{"compound": "CsHPo", "space_group": "Amm2", "method": "r2SCAN+rVV10", "H–H nearest-neighbor distance [Å]": 0.75, "Po–Po nearest-neighbor distance [Å]": 3.23, "dNN(Cs–H) [Å]": 3.26}
{"compound": "CaMn2Cl6", "space_group": "C2/m", "method": "r2SCAN+U+rVV10", "dNN(Mn–Cl) [Å]": 2.53, "dNN(Ca–Cl) [Å]": 2.69}
{"compound": "LiFe2I2Br6", "space_group": "P-1", "method": "r2SCAN+U+rVV10", "dNN(Fe–Br) [Å]": 2.33, "dNN(Fe–I) [Å]": 2.62, "dNN(Li–Br) [Å]": 2.68}
{"compound": "SrYbH2Cl2", "space_group": "P4mm", "method": "DFT-r2SCAN", "dNN(Yb–H) [Å]": 2.35, "dNN(Sr–H) [Å]": 2.45, "dNN(Yb–Cl) [Å]": 2.96, "dNN(Sr–Cl) [Å]": 3.00}
{"compound": "ZrS2 (zirconium disulphide)", "space_group": "P21/m", "method": "DFT-r2SCAN", "dNN(Zr–S) [Å]": 2.54}
{"compound": "Ni5RuRh4", "space_group": "C2/m", "method": "DFT-r2SCAN", "dNN(Ni–Rh) [Å]": 2.51, "Ni–Ni nearest-neighbor distance [Å]": 2.57, "dNN(Ni–Ru) [Å]": 2.58}
{"compound": "CrSnO2", "space_group": "R-3m", "method": "r2SCAN+U", "dNN(Cr–O) [Å]": 2.02, "dNN(Sn–O) [Å]": 2.29}
{"compound": "K3SbBr2F6", "space_group": "C2/m", "method": "DFT-r2SCAN", "dNN(Sb–F) [Å]": 1.89, "dNN(K–F) [Å]": 2.81, "dNN(K–Br) [Å]": 3.12}